Computed values

formula, symmetry, theory, computed energy band gap [eV]
HfTa₂C₂Si, P-3m1, PW91, 0.00